Simulation summary

With PET-OMat-S (machine-learned potential), we obtain for the Ag(Ge) defect in beta-MoGe2 [No. 139] (site fraction 1/18) an energy of substitution of 1.8 eV.
Calculations on B substituting for Zn (4-fold site) in Zn2HfO4 [Imma] (1 in 8) with HSE (remark: doubtful: it includes the strain energy of another functional's geometry) yield an energy of substitution of 2.5 eV.
Calculations on the Hf(Zr) defect in Co1 Rh1 Zr4 [No. 97] (site fraction 1/16) with GGA-PBEsol yield an energy of substitution of 0.0 eV.
With GGA-PBEsol, we obtain for N substituting for C in LaPt2B2C [I4/mmm] (1 in 5) an energy of substitution of -2.0 eV.